DFT results

crystal, space group, system, functional, remark, result
CuO (copper(II) oxide), P63mc, "Cl replacing O (ClO), 1 out of 18", LDA, -, density of states within about 0.4 eV of the Fermi energy 1.004 states/eV per atom
Pd2Au, Immm, "neutral Pd antisite on the Au site (PdAu), 27-atom supercell", rev-vdW-DF2, doubtful, density of states within about 0.4 eV of the Fermi energy 1.124 states/eV per atom
RuNiSi2, P4/mmm, -, revPBE, -, density of states within about 0.4 eV of the Fermi energy 0.370 states/eV per atom
TiCu, P-6m2, "neutral Ti antisite on the Cu site (TiCu), 36-atom supercell", PBE, -, density of states within about 0.4 eV of the Fermi energy 1.037 states/eV per atom
VCo3N, Pm-3m, -, WC, -, density of states within about 0.4 eV of the Fermi energy 1.133 states/eV per atom; spin polarization near E_F 30.31 %; largest single-site spin moment (m_max) 1.225 Bohr magnetons
1T-titanium diselenide, -, -, r2SCAN+D3(BJ), -, density of states within about 0.4 eV of the Fermi energy 0.236 states/eV per atom
ordered MoS0.25Se0.25Te1.5, -, "neutral Te vacancy (VTe) (site 3 of 6) in a sheet, 24-atom supercell", PBEsol, -, density of states within about 0.4 eV of the Fermi energy 0.391 states/eV per atom
epsilon-triiron nitride, -, "neutral C at an interstitial site (C_i), 24-atom supercell", PBEsol, -, density of states within about 0.4 eV of the Fermi energy 0.954 states/eV per atom; spin polarization near E_F -39.95 %; total magnetic moment per cell 30.88 Bohr magnetons; largest single-site spin moment (m_max) 2.009 Bohr magnetons
MnNiP, P-62m, "Se replacing P (SeP) (next to 3 Mn and 6 Ni), 16.7% Se doping", vdW-DF-cx, -, density of states within about 0.4 eV of the Fermi energy 0.698 states/eV per atom; spin polarization near E_F -40.19 %; total magnetic moment per cell 13.05 Bohr magnetons; largest single-site spin moment (m_max) 2.279 Bohr magnetons
tetragonal BaNi2P4, -, "neutral Ni vacancy (VNi), 28-atom supercell", PBEsol, -, density of states within about 0.4 eV of the Fermi energy 0.369 states/eV per atom
A15 Ti3Ir, -, "Pt replacing Ir (PtIr), 1 out of 8", PBEsol, -, density of states within about 0.4 eV of the Fermi energy 1.316 states/eV per atom
FeCoGaAl, P4mm, "Cd replacing Ga (CdGa), 1 out of 8", PBE, -, density of states within about 0.4 eV of the Fermi energy 0.805 states/eV per atom; spin polarization near E_F -43.03 %; largest single-site spin moment (m_max) 0.762 Bohr magnetons
Sr2NbTiO6, P4/mmm, -, PBE, -, density of states within about 0.4 eV of the Fermi energy 0.211 states/eV per atom
Cu2Al3, Immm, "neutral Al vacancy (VAl) (next to 7 Al and 5 Cu), 35-atom supercell", PBEsol, -, density of states within about 0.4 eV of the Fermi energy 0.354 states/eV per atom
Ge2InSbTe5, P3m1, -, PBE, -, density of states within about 0.4 eV of the Fermi energy 0.330 states/eV per atom
TiMoS3Te, P3m1, "Sb substituting for Ti, 1 in 4", rev-vdW-DF2, -, density of states within about 0.4 eV of the Fermi energy 0.428 states/eV per atom; spin polarization near E_F 4.61 %; total magnetic moment per cell 0.625 Bohr magnetons; largest single-site spin moment (m_max) 0.140 Bohr magnetons
ordered Ta0.6Nb0.4C, R-3m, "B replacing C (BC) (next to 6 Nb), 20% B doping", PBE, -, density of states within about 0.4 eV of the Fermi energy 0.323 states/eV per atom
Hf4Co7Ge6, Im-3m, "Ti replacing Hf (TiHf), 12.5% Ti doping", AM05, -, density of states within about 0.4 eV of the Fermi energy 0.476 states/eV per atom
NiTeSe, P3m1, "Cl replacing Te (ClTe), 1 out of 9", r2SCAN, -, density of states within about 0.4 eV of the Fermi energy 0.458 states/eV per atom
In2GaSb3, P3m1, "neutral Sb vacancy (VSb) (next to 4 In), 24-atom supercell", PBEsol, doubtful, density of states within about 0.4 eV of the Fermi energy 0.182 states/eV per atom
NbHfTe4, P-6m2, "As replacing Te (AsTe) (next to 3 Nb), 6.25% As doping", r2SCAN+rVV10, -, density of states within about 0.4 eV of the Fermi energy 0.413 states/eV per atom
KNa4Ba, P-6m2, -, PBEsol, -, density of states within about 0.4 eV of the Fermi energy 0.751 states/eV per atom
CoAl (cobalt aluminide), R-3m, "neutral Al antisite on the Co site (AlCo), 32-atom supercell", PBEsol, -, density of states within about 0.4 eV of the Fermi energy 0.857 states/eV per atom; spin polarization near E_F -21.90 %; largest single-site spin moment (m_max) 0.634 Bohr magnetons
Ge5C7, Cm, -, LDA, -, density of states within about 0.4 eV of the Fermi energy 0.179 states/eV per atom
ordered W0.75Mo0.25Si2, P2/m, -, r2SCAN, -, density of states within about 0.4 eV of the Fermi energy 0.093 states/eV per atom
NaBaIn2GaP4, P-42m, -, LDA (VWN), doubtful, density of states within about 0.4 eV of the Fermi energy 0.131 states/eV per atom
Ge3C2S2, P3, "neutral Ge vacancy (VGe) (3-fold site), 28-atom supercell", r2SCAN+D3(BJ), "doubtful: the cells may differ in a second way, such as a distortion that only some of them made, so their differences needn't come from the stated change", density of states within about 0.4 eV of the Fermi energy 0.009 states/eV per atom
TaWSe4, P-6m2, +0.5% biaxial strain in the (0001) plane, PBEsol, -, density of states within about 0.4 eV of the Fermi energy 0.364 states/eV per atom
Pd2As, P31m, "P substituting for As (site 1 of 2), 1 in 9", PBEsol, -, density of states within about 0.4 eV of the Fermi energy 0.509 states/eV per atom
NiSi2 (nickel disilicide), Fm-3m, -, PBEsol, -, density of states within about 0.4 eV of the Fermi energy 0.295 states/eV per atom
GaAlNAs, P2221, -, PBE, doubtful, density of states within about 0.4 eV of the Fermi energy 0.130 states/eV per atom
Sn2SiGe7, Cm, -, revTPSS, -, density of states within about 0.4 eV of the Fermi energy 0.055 states/eV per atom